Simulation summary

Within PBE+rVV10L, orthorhombic ordered W0.5Mo0.5 in Cmmm is found to have an average DOS within approximately ±0.2 eV of the Fermi level of 0.532 states/eV per atom.
Within PBE, phosphorus-site arsenic in tetragonal BP (boron monophosphide) in I-4m2 (+1.6% biaxial strain in the (001) plane, 1/16 doping) is found to have a substitutional energy of 0.82 eV.
Within PBE, tetragonal ordered HfGe0.5Si0.5O4 in I-4 is found to have a lattice parameter along the a axis of 4.829 angstrom and a c-axis length of 10.60 angstrom.
Within PBE, tetragonal NiCuAl2 in P4/mmm is found to have a formation energy of -0.44 eV per atom.
The (001) surface plane of rock-salt lutetium monosulfide (13.3 Å thick layer) was studied in r2SCAN+D3(BJ)+SOC (remark: doubtful: it includes the strain energy of another functional's geometry), where its surface formation energy equals 0.85 J m⁻².
Within r2SCAN+D3(BJ)-ATM, the (11-20) surface plane of trigonal ordered CuGa0.5Al0.5O2 in P-3m1 (7.4 Å thick layer) is found to have a CBM depth below vacuum of 3.42 eV.
Within PBEsol, the (11-20) surface plane of trigonal Na2PdC2 in P-3m1 (8.9 Å thick layer) is found to have an ionization potential of 3.75 eV.
A nanosheet of trigonal ordered In0.5Ga0.5S0.5Se0.5 in P3m1 (1 layer thick) was studied in LDA, where its ionization potential equals 6.04 eV.